tetragonal Mo2N; DFT (PBEsol); G-modulus 106 GPa; elastic modulus 287 GPa; vs experimental value: Mo2N (fcc, Fm-3m): Young's modulus = 401 GPa (film, nanoindentation)
MgMo2O4 in Fd-3m; r²SCAN+DMFT at 600 K; proportion of states on the magnetic ions at the poorer edge of the DMFT band gap, defined as 0 if the gap is absent or set by a broad band 0.00 %
Gd3Co2Ge4 in C2/m; DFT (r2SCAN); density 8.44 g/cm^3; energy relative to the most stable decomposition products 21 meV/atom; cohesive energy per atom 4.80 eV atom⁻¹; D(E_F) 0.38 per eV per atom
Ti2MnCu in Fm-3m, (110) surface, no spin; DFT (r2SCAN); E_vac − E_F 4.26 eV
ZrAgIn in F-43m; the relaxation of a second structure type (r²SCAN); DFT energy gap difference (ZrBeSi-type minus starting phase) -0.12 eV; ΔV/V_0 (original phase → ZrBeSi-type) -9.5 %
cubic antiperovskite Mg3SbN, (100) facet; DFT (r2SCAN); E_vac − E_VBM 4.82 eV
ScCuSi in P-62m; DFT (r2SCAN); G-modulus 84 GPa; elastic modulus 204 GPa
Sr3CoNbO7 in Aea2, (010) facet; DFT (r2SCAN); E_vac − E_VBM 4.72 eV